Computed values

180° ferroelectric domain wall on (100) in tetragonal Pb$_{0.833}$Sr$_{0.167}$TiO$_3$, 180-site random alloy, single realization
functional: LDA on r2SCAN+rVV10 geometries
remark: not checked against measurements; may not be converged with the cell's length
mean barrier for the wall to move one step, held flat: 68 mJ/m²

180° wall with an (010) wall plane in the polar o-phase (Pca2_1) of Hf$_{0.917}$La$_{0.042}$Ta$_{0.042}$O$_2$, continuous tetragonal order, polar layers lined up across the wall, single disorder realization, 216 sites
functional: r2SCAN on r2SCAN+rVV10 geometries
remark: not checked against measurements
mean barrier for the wall to move one step, held flat (with oxygen staying in its cation tetrahedron): 99 mJ/m²

180° wall with an (010) wall plane in the polar o-phase (Pca2_1) of Hf$_{0.929}$Y$_{0.036}$Nb$_{0.036}$O$_2$, tetragonal mode changing sign across the wall, no offset between polar layers, locally Pbca, one random occupation of a 168-site cell
functional: r2SCAN+rVV10
remark: not checked against measurements; its three steps pass no Nb
mean barrier for the wall to move one step, held flat (with oxygen crossing the cation plane): 289 mJ/m²

w-Al$_{0.667}$Yb$_{0.333}$N with a 180° domain wall on (11$\bar{2}$0), inversion domain boundary of armchair type, one random atomic arrangement on 240 sites, no configurational averaging
functional: r2SCAN+rVV10
remark: not checked against measurements; the path didn't fully converge
mean barrier for the wall to move one step, held flat: 166 mJ/m²